Simulation summary

ordered Mg0.375Zn0.625O (#6), Pm configuration, 54% heteroatomic pairs
functional: SevenNet-l3i5 (machine-learned potential)
energy relative to the Pm ordering with 42% unlike pairs: -0.130 meV/atom